Calculated properties

[hybrid DFT (HSE06)] Tl2Ag2SeS (I-4m2) (remark: doubtful: it includes the strain energy of another functional's geometry): ΔE vs. P4mm order = -2.042 meV/atom
[r2SCAN50] Sc₂YAlN₄ (Cmm2) (remark: doubtful: it includes the strain energy of another functional's geometry): ΔE vs. P4mm order = -36.06 meV/atom
[hybrid DFT (HSE06)] Sr₂Mg₂SiGe (Ima2) (remark: doubtful: it includes the strain energy of another functional's geometry): ΔE vs. P4mm order = -0.084 meV/atom
[HSE03] LuScNb₂Si₂ (P2₁/m) (remark: doubtful: it includes the strain energy of another functional's geometry): ΔE vs. P4mm order = -3.838 meV/atom